First-principles data

Task: estimate the r²SCAN result for the (010) surface of LiAlHf2N4 (Pc).
Answer: surface formation energy 1.85 J m-2

Q: What does r²SCAN give for Mn3AlB4 (Pmmm)?
A: The shear modulus G is 142 GPa and the elastic modulus is 326 GPa.